r2SCAN+rVV10 run on Si0.5Ge0.5(100)(2×1) with one Cl per dimer atom, etch step (*Ge)2GeCl2 + H(g) → (*Ge)GeHCl2 + *Ge• (H• breaking the Ge-Ge back bond; once the site has reacted with 1 Cl2), at a site where one Ge atom starts bonded to Cl at 2.14, Cl at 2.25, Ge at 2.43, Ge at 2.53 Å, 1.22 nm² cell (remark: includes the strain of a crowded layer; one random arrangement of the alloy) finished: new Ge–H bond length in the product = 1.53 Å
r2SCAN+rVV10 run on Si(100)-(2×1) surface with every surface dimer terminated by one H per atom, etch step (*Si)2(*SiH)GeH + H(g) → (*Si)(*SiH)GeH2 + *Si• (H• breaking the Ge-Si back bond, from the Ge side; Ge in place of the reacting Si atom), lateral cell area of 1.18 nm² finished: new Ge–H bond length in the product = 1.55 Å
r2SCAN+rVV10 run on (100) germanium with a 2×1 dimer reconstruction and every dimer atom singly H-terminated, etch step (*Ge)GeF3 + HF(g) + HF(g) → *GeH + GeF4(g) + HF(g) (HF breaking the last Ge-Ge back bond, with a second HF as the proton's relay; once the site has reacted with 2 HF), periodic slab with a lateral area of 1.28 nm² (remark: may include the relief of strain in an etched pit; other bonds change too) finished: new Ge-H bond length in the product = 1.79 Å